DFT results

Compound	Case	Functional	Remark	Energy of the solute at its most stable segregation site minus that on a substitutional site in bulk NiAl [eV]
tantalum atom replacing nickel at the Σ3 [1-10](112) symmetric tilt grain boundary in NiAl of CsCl type	A = 0.80 nm² per solute	DFT-PBEsol	not checked against measurements	-0.89